Simulation summary

| compound | symmetry | case | method | remark | isotropic ²⁹Si hyperfine coupling a [MHz] | axial ²⁹Si hyperfine coupling b (A∥ = a + 2b) [MHz] |
|---|---|---|---|---|---|---|
| diamond cubic silicon | - | Y in an interstitial position (Yᵢ), charge 0, spin 3/2, about Td symmetry, nucleus: Si with 4 Si at 2.35 to 2.36 Å, 8.07 Å from the atom with the most spin, mean of 24 alike | DD-PBE0 on HSE06 geometries | the ground state is unsure; probably depends on the cell's size; rough, as it's sensitive to the k-mesh; the isotropic part lacks core polarization | -4.67 | -0.07 |
| 4H-silicon carbide | P6₃mc | F at the C position (F_C), 4H polytype, charge 0, spin 1/2, on the quasi-cubic site of C, about Cs symmetry, nucleus: Si with 4 C at 1.87 to 1.89 Å, 3.33 Å from the atom with the most spin | HSE06 | the isotropic part lacks core polarization | -41.4 | -3.64 |